DFT (r2SCAN) run on Ba₃Mg₂In₉ (Immm) finished: computed band gap = 0.0 eV